DFT results

r²SCAN run on Na2Zn3(SeO3)4 (space group C2/c) finished: atomization energy per atom = 3.73 eV atom⁻¹
r²SCAN run on NH4Cl (space group P-43m) finished: atomization energy per atom = 3.22 eV atom⁻¹; vs measured: NH4Cl (solid, Pm-3m): cohesive energy 1779.4 kJ/mol (enthalpy of atomisation at 298.15 K)
r²SCAN run on CsVO3 (space group Pbcm) finished: atomization energy per atom = 5.33 eV atom⁻¹
r2SCAN+rVV10 run on orthorhombic SiSe2 (space group Ibam) finished: atomization energy per atom = 3.90 eV atom⁻¹; vs measured: SiSe2 (phase not stated): cohesive energy 3.61 eV per atom (heats of formation)
r²SCAN run on C15 LaPt2 finished: atomization energy per atom = 6.25 eV atom⁻¹
RPA run on C15 LuFe2 (space group Fd-3m), on the r2SCAN structure finished: atomization energy per atom = 4.25 eV atom⁻¹
r²SCAN run on brannerite-type MgV2O6 (space group C2/m) finished: atomization energy per atom = 5.77 eV atom⁻¹
AFQMC run on rhombohedral InF3 (space group R-3c), on the r2SCAN structure finished: atomization energy per atom = 4.04 eV atom⁻¹; vs measured: cohesive energy 4.31 eV per atom (heats of formation)
r²SCAN run on sphalerite ZnTe finished: atomization energy per atom = 2.44 eV atom⁻¹; vs measured: cohesive energy 109 kcal/mol
r2SCAN+rVV10 run on W5B21 (space group P63/m) finished: atomization energy per atom = 6.93 eV atom⁻¹
r2SCAN+rVV10 run on rhombohedral Zn2SiO4 (space group R-3) finished: atomization energy per atom = 5.09 eV atom⁻¹
r²SCAN run on rhombohedral BiSbTeSe2 (space group R3m) finished: atomization energy per atom = 2.74 eV atom⁻¹